DFT results

- Ba₃B₂N₄ (space group Immm): r2SCAN mean Bader charge on barium atoms 1.49 e, mean Bader charge on boron atoms 2.04 e, mean Bader charge on nitrogen atoms -2.14 e
- La4IrGa12 (space group Im-3m): r2SCAN mean Bader atomic volume of lanthanum 21.5 Å^3, mean Bader atomic volume of iridium 25.0 Å^3, mean Bader atomic volume of gallium 19.8 Å^3
- C₁₇H₁₂Br₂N₄O₂S (space group P1̄): r2SCAN+rVV10 n(N 2p) per atom summed over filled states 3.3, N 2p-band center vs. VBM (occupied states) -4.66 eV, n(S 3p) per atom summed over filled states 3.8, S 3p-band center vs. VBM (occupied states) -3.76 eV, n(Br 4p) per atom summed over filled states 5.0, Br 4p-band center vs. VBM (occupied states) -2.18 eV
- Cs₂PoI₄ (space group I4/mmm): r2SCAN+rVV10 computed direct band gap with SOC 1.93 eV